crystal; space group; system; theory; calculated band gap [eV]
MoN2; P-6m2; +2.25% biaxial strain in the (0001) plane; M11; 4.8